| compound | space group | system | theory | remark | result |
|---|---|---|---|---|---|
| amorphous GeO2 | - | reaction Ge-O + HF → Ge-F + H-O of one molecule with one Ge-O bond, mean over 3 typical bonds | r2SCAN on r2SCAN+rVV10 geometries | barely checked against measurements; a learned potential made the glass; probably about 0.2 eV too low, to judge by coupled cluster on molecules; at some sites the attacked bond doesn't fully break | transition-state energy relative to the gas-phase molecule and pristine glass 0.53 eV; activation energy relative to the molecule's lowest-energy state next to the bond 0.89 eV |
| magnesium oxide MgO | - | Co at the Mg position, global-minimum configuration found for each charge state | hybrid DFT (HSE06) | the supercell may bias an open shell's anisotropy; not checked against measurements | rate of change of formation energy with (001) in-plane biaxial tensile strain at charge 0 -9 meV/%; dE_f/dε (uniaxial stress ∥ [110], tensile ε > 0, q = 0) -5 meV/% |
| an isolated pair of neutral Sn and Pb atoms | - | lowest electronic state found, relative to the separate atoms | scalar-relativistic ωB97M-V | not checked against measurements | two-body interaction energy at 0.9 Å separation 562.1 eV; two-body interaction energy at 1 Å separation 357.7 eV; two-body interaction energy at 1.1 Å separation 227.9 eV |
| α-cristobalite SiO$_2$(101) slab bearing 4.9 NH$_2$ per square nanometer of surface | - | band of the wag of NH2 bonded to Si (mixed with the Si-N stretch of NH2 bonded to Si; 2 modes per cell) at the reacting site after the step N-H* + HfCl4 → N-HfCl3* + HCl, A$_{cell}$ = 1.6 nm² | DFT (PBEsol) | such values missed their lab check in r2SCAN+rVV10; one of several forms of this termination; the product may have lower forms; less sure, as it couples to atoms that were held | intensity-weighted average harmonic wavenumber 611 1/cm |
| aqueous cleavage of the Si-Br bond of Si(SiH3)3-Br (a cluster model of silicon after a halogen's etch) by HO2⁻ (keeping its O-O bond) | - | extra explicit waters: 3, etchant: 1 M, mechanism: associative | ωB97M-V/SMD//B3LYP-D4 | this method missed its lab check; rough, as its top isn't a saddle | effective activation Gibbs energy at 25 °C (maximum rise above the lowest preceding minimum, reactants included) 30.9 kJ/mol; log10 of the pseudo-first-order Eyring rate constant per bond in s⁻¹ at 25 °C and 1 mol/L etchant 7.4 |
| amorphous-phase InGaZnO$_4$ | - | O atom (bonded to 2 Ga and 2 Zn; to 1 Ga and 2 Zn without the defect; 2.61 Å from the defect) at an O vacancy holding one H (charge +1; as H on metal; the missing O was bonded to 2 Ga and 2 Zn; nearest metals Zn at 1.7 Å, Ga at 1.7 Å, Ga at 2.3 Å, Zn at 2.6 Å and Zn at 3.6 Å) | DFT (r2SCAN) | not checked against measurements; a learned potential made the glass; without the cell's charged background, about 0.2 eV higher per unit of positive charge; with the core hole its sign may differ | initial-state O 1s core-level shift (CLS) from the mean O binding energy in the defect-free film 0.50 eV; defect-induced initial-state shift in the O 1s binding energy of the same atom 0.13 eV |
| Ru-Al compound RuAl$_6$ | Cmcm, #63 | at the r2SCAN equilibrium geometry, lattice constants ordered b < a < c | r2SCAN + spin-orbit coupling + Boltzmann transport with a constant relaxation time | the same calculation in r2SCAN missed its lab check on Hall coefficients for a constant mean free path; a component's sign depends on the scattering that is assumed; so anisotropic that a polycrystal's value can lie far from the mean | ordinary R$_H$ (B ∥ a, B → 0, 295 K) 0.759 ×10⁻¹⁰ m³/C; ordinary R$_H$ (B ∥ b, B → 0, 295 K) 9.83 ×10⁻¹⁰ m³/C; ordinary part of the weak-field Hall coefficient at 295 K for H//c (R$_H$ < 0 if electron-like) 21.4 ×10⁻¹⁰ m³/C; orientation-averaged normal Hall coefficient at 295 K (low field, negative for n-type conduction) 10.6 ×10⁻¹⁰ m³/C |
| gaseous TaCl5(PMe3) | - | name: pentachloro(trimethylphosphine)tantalum | binary-encounter-Bethe (BEB) theory on Hartree-Fock orbitals with an ωB97M-V threshold | not checked against measurements; Hartree-Fock's electronic state may differ from DFT's | 70 eV total electron ionisation (EI) cross-section 30.2 Å²; 100 eV total electron ionisation (EI) cross-section 29.2 Å²; 200 eV total electron ionisation (EI) cross-section 22.8 Å²; 500 eV total electron ionisation (EI) cross-section 13.2 Å²; 1000 eV total electron ionisation (EI) cross-section 7.94 Å² |
| HfO$_2$:Eu (12.5 cat%) in the monoclinic P21/c phase with compensating V_O on 3.12% of sites | - | relaxed lattice parameters and positions (zero stress), one Hf$_{28}$Eu$_4$O$_{62}$ SQS, no configurational averaging | hybrid DFT (HSE06) | not checked against measurements | mean high-frequency relative permittivity 4.18 |
| Cl interstitial in amorphous In-Ga-Zn-O (In:Ga:Zn = 4:2:3) | - | at a site where it rests at charge -1 as a chloride ion, with Cl bonded to Zn at 2.62 Å, In at 2.67 Å, Zn at 2.76 Å, In at 2.81 Å, In at 2.97 Å, Fermi level at the conduction band minimum, against ½Cl2 | HISS | a learned potential made the glass; not checked against measurements; one site in one model | E$_{form}$, charge state -1 -1.88 eV |
| clean Mo(110) surface | - | one impact of a neutral 25 eV Cl atom, incidence: normal, impact parameters: 0.87 Å (first-layer Mo) and 0.84 Å (Mo, 2.1 Å deep), slab temperature: 0 K, depth origin: topmost host atom, positive downward | r2SCAN molecular dynamics | one trajectory, not a mean | ΔE$_{pot}$ at 32.2 fs 4.57 eV; ΔE$_{pot}$ at 42.2 fs 5.21 eV; ΔE$_{pot}$ at 51 fs 3.61 eV; ΔE$_{pot}$ at 59.6 fs 4.80 eV; ΔE$_{pot}$ at 68.5 fs 7.67 eV; ΔE$_{pot}$ at 113.3 fs 13.45 eV |
| gas-phase dissociative electron attachment e⁻ + SnCl3(StBu) → SnCl3 + StBu⁻ | - | - | PBE0-D3(BJ)//ωB97X-D3(BJ) | not checked against measurements | thermochemical threshold at 0 K 0.86 eV |
| bare Co(0001) | - | reaction MoCl5 → MoCl4* + Cl* at a full inhibitor layer of acetic acid (bound by AcOH → C2H3O2* + ½ H2; 6.8 per nm²), 1.47 nm² cell | optB88-vdW//r2SCAN+rVV10 | not checked against measurements; from a constrained structure, not a true saddle; the adsorbed precursor is ionized, so this holds only at about one per cell; the inhibitors move aside, over an unknown barrier | E$_{TS}$ − E$_{IS}$, with the adsorbed state as initial state (IS) 1.78 eV |
| reactant-complex minimum on the gas-phase potential energy surface for MoOF$_4$ + HOSiH$_2$OSiH$_2$OH → MoO(OSiH$_2$OSiH$_2$OH)F$_3$ + HF | - | singlet; second reactant: a molecular model of a pair of neighbouring silanols; surface modeled: silica | PBE0-D3(BJ)//ωB97X-D3(BJ) | not checked against measurements | H(298 K) − ΣH(free reactants, 298 K) -72.0 kJ/mol |
| CH$_3$C(O)CHCCH$_2$* → CH$_3$C(CH)O* + CH$_2$C* on Si-terminated NiSi$_2$(111) | - | - | rev-vdW-DF2 | this method missed its lab check | energy barrier for the surface reaction from the adsorbed initial state 1.43 eV; E$_{TS}$ relative to the gas-phase reactant -1.38 eV |
| gaseous GaCl2(OPh) | - | name: dichloro(phenoxo)gallium | ωB97M-V//ωB97X-D3(BJ) | - | C 2p character of the vertically ionized orbital 81 %; O 2p character of the vertically ionized orbital 15 %; r$_{rms}$ (ionized orbital, vertical ionization) 2.0 Å |
| adsorbed AsH$_3$ on a fluorinated monoclinic ZrO$_2$ ($\bar{1}$11) surface carrying 18.0 F atoms per nm² | - | molecular adsorbate, areal density 0.75 nm⁻² | r2SCAN+rVV10 | the surface is metastable, as it has a lower form; a bond of the surface opens | min. d(As–Zr), adsorbate As to surface Zr 3.10 Å; largest change in arsenic-hydrogen bond length on adsorption -0.017 Å |
| gaseous AuCl2⁺ | - | triplet, cation of: gold dichloride | ωB97X-D3(BJ) | a ground state's spin is unsure | q$_{Hirshfeld}$(Au) 0.52 e; net charge on each Cl atom from Hirshfeld population analysis 0.24 e; Hirshfeld ρ$_s$(Au) 0.43; Hirshfeld spin on each Cl 0.78 |
| polar orthorhombic (Pca21) Hf$_{0.5}$Zr$_{0.5}$O$_2$ with Ga on 12.5% of the cation sites and Nb on 12.5% of the cation sites | - | cell relaxed to zero stress, single Hf$_{12}$Zr$_{12}$Ga$_4$Nb$_4$O$_{64}$ SQS, lowest-energy polarization inversion path found with no imposed uniformity, 32 f.u. | r2SCAN+rVV10 | not checked against measurements; the saddle is unconfirmed | polarisation switching barrier 5.2 meV per formula unit |
| indium phosphide InP | - | interstitial Mg atom, defects of charge +2 at 1 × 10²⁰ cm⁻³, no scattering by free electrons or holes | PBEsol (partly with r2SCAN force constants) + T-matrix and Boltzmann transport | the same calculation in r2SCAN missed its lab check on dopants that give free carriers; the defect's scattering is probably a little low | avg. phonon-defect relaxation rate 1/τ$_{def}$ (f = 0.5 THz) 0.022 ns⁻¹; avg. phonon-defect relaxation rate 1/τ$_{def}$ (f = 1 THz) 0.84 ns⁻¹; avg. phonon-defect relaxation rate 1/τ$_{def}$ (f = 1.5 THz) 22 ns⁻¹; avg. phonon-defect relaxation rate 1/τ$_{def}$ (f = 2 THz) 72 ns⁻¹; avg. phonon-defect relaxation rate 1/τ$_{def}$ (f = 3 THz) 30 ns⁻¹ |
| interstitial oxygen near the interface between amorphous SiO$_2$ and the underlying amorphous InGaZnO$_4$ | - | within amorphous SiO$_2$, 1.6 Å off interface 2, attached to 2 O in charge state q = +2, to 2 Si in charge state q = -2 | DFT (r2SCAN) | one site in one model; the defect moves or rebonds away from this site; not converged with the cell's size; the same calculation in HSE06 missed its lab check | spacing of the (q/q−1) and (q+1/q) charge transition levels, U_eff = ε(q/q−1) − ε(q+1/q), at q = -1 -0.28 eV |
| Hf(OiPr)4 adsorbed on Si(100)-(2×1), with one H on each dimer atom | - | molecular adsorbate, areal density 0.42 nm⁻² | r2SCAN+rVV10 | not checked against measurements; counts from the monomer, though the vapour can be largely dimers | energy of adsorption, negative when adsorption is favorable -0.75 eV |
| monoclinic HfO2(010) between TiN(001) electrodes with 7.5 more O per nm² | - | O atom (bonded to 3 Hf at 2.07 to 2.23 Å and 1 La at 2.30 Å; bonded to the added La; 4.8 Å into the monoclinic HfO2(010) from the electrode's outer plane) at La on Hf's site (3.0 Å into the monoclinic HfO2(010) from the electrode's outer plane) in a stack | PBEsol ΔSCF on r2SCAN geometries | atoms' shifts narrowly missed their lab check; one small model of the interface; includes a wider rearrangement of the stack | XPS binding-energy shift of O 1s from the same atom's defect-free value -0.85 eV; ΔE$_B$^initial(O 1s) vs. the same atom without the defect -0.74 eV; ΔE$_B$^final(O 1s), screening term only, vs. the same atom without the defect -0.11 eV |
| a-In–Ga–Zn–O with cation ratio In:Ga:Zn = 5:1:3 | - | O atom (bonded to 2 In and 2 Zn; 2.70 Å from the defect) at an O vacancy (charge 0; the missing O was bonded to 2 In and 1 Zn; nearest metals In at 1.4 Å, In at 2.1 Å, Zn at 2.2 Å, In at 3.2 Å and Zn at 3.3 Å) | LAK on r2SCAN geometries | such values missed their lab check; a learned potential made the glass | nuclear quadrupole coupling constant C_Q of ¹⁷O 3.11 MHz |
| 5-layer stack of WSe2 in AbA CaC BcB CbC BcB stacking | - | stacking sequence read from the bottom up, capital letters denote anions | r2SCAN+rVV10 | not checked against measurements | average electrostatic potential at the atoms of layer 2 relative to those of layer 1 (layers numbered from the bottom) 54.3 mV; areal density of electrons transferred upward from layer 1 to layer 2 -1.48 ×10¹² cm⁻²; average electrostatic potential at the atoms of layer 3 relative to those of layer 2 (layers numbered from the bottom) 48.1 mV; areal density of electrons transferred upward from layer 2 to layer 3 -1.45 ×10¹² cm⁻²; average electrostatic potential at the atoms of layer 4 relative to those of layer 3 (layers numbered from the bottom) 0.2 mV; areal density of electrons transferred upward from layer 3 to layer 4 0.02 ×10¹² cm⁻² |
| Si-for-Co substitution at the Σ5 (310)[001] STGB of fluorite CoSi$_2$ | - | minimum-energy site, area per antisite 0.89 nm² | DFT (r2SCAN) | - | nearest-neighbor Si-Co distance from the antisite atom 2.35 Å; d$_{min}$(Si-Si) from the antisite atom 2.39 Å; Bader charge of the Si antisite 0.23 e; Voronoi volume at the Si antisite site 13.4 Å3 |
| a-In–Ga–Zn–O with cation ratio In:Ga:Zn = 10:1:1 | - | O atom (bonded to 2 In and 2 Zn; 3.89 Å from the defect) at interstitial H (charge -1; as H on metal; nearest metals In at 2.0 Å, In at 2.0 Å, In at 2.5 Å, In at 3.0 Å and Zn at 3.1 Å) | HSE06 on r2SCAN geometries | such values missed their lab check; a learned potential made the glass; usually not the lowest form at this charge | nuclear quadrupole coupling constant C_Q of ¹⁷O -1.72 MHz |
| Si-terminated TiSi(210) slab with HCl adsorbed (bulk axes b < c < a) | - | - | rev-vdW-DF2 | this method missed its lab check on binding energies | harmonic Gibbs free energy of adsorption at 10 Pa and 200 °C 0.55 eV; harmonic Gibbs free energy of adsorption at 10 Pa and 300 °C 0.75 eV; harmonic Gibbs free energy of adsorption at 10 Pa and 400 °C 0.95 eV |
| gaseous GaF(C2H5)2 | - | - | HSE06-D3(BJ)//r2SCAN+rVV10 | only r2SCAN+rVV10 has a lab check's verdict | E$_{dim}$ per dimer (negative = bound) -1.63 eV |
| gas-phase dissociative ionization e⁻ + Rh(MeCp)2 → Rh(MeCp) + MeCp⁺ + 2 e⁻ | - | - | PBE0-D3(BJ)//ωB97X-D3(BJ) | not checked against measurements; a ground state's spin is unsure | thermochemical threshold at 0 K 11.64 eV |
| amorphous In-Ga-Zn oxide (In:Ga:Zn = 3:1:2) | - | H atom (neighbours Zn at 1.90 Å (which has 4 O), In at 2.08 Å (5 O), In at 2.44 Å (5 O); nearest O at 2.27 and 2.30 Å) with the most spin in its sphere at interstitial H (charge 0; as H on metal; nearest metals Zn at 1.9 Å, In at 2.1 Å, In at 2.4 Å, Zn at 2.8 Å and In at 3.3 Å) | DFT (r2SCAN) | a learned potential made the glass; the structure isn't a minimum in HSE06; this form is never the stable one in HSE06 | Fermi contact term of the ¹H hyperfine interaction 767 MHz; smallest-magnitude eigenvalue of the ¹H hyperfine matrix 763 MHz; principal ¹H hyperfine coupling constant of intermediate magnitude 767 MHz; largest-magnitude eigenvalue of the ¹H hyperfine matrix 770 MHz |
| a-In–Ga–Zn–O with cation ratio In:Ga:Zn = 3:2:1 | - | O atom (bonded to 3 In and 1 Zn; 3.94 Å from the defect) at an O vacancy holding two H (charge +2; as one H on metal and a hydroxyl; the missing O was bonded to 2 In and 1 Zn; nearest metals In at 1.9 Å, Zn at 2.3 Å, In at 2.6 Å, Ga at 2.9 Å and Ga at 3.3 Å) | HSE06 on r2SCAN geometries | such values missed their lab check; a learned potential made the glass | nuclear quadrupole coupling constant C_Q of ¹⁷O 3.32 MHz |